Ba2PI (11-20) surface in R-3m, 7.0 Å slab; DFT-PBEsol; theoretical band gap: 0.70 eV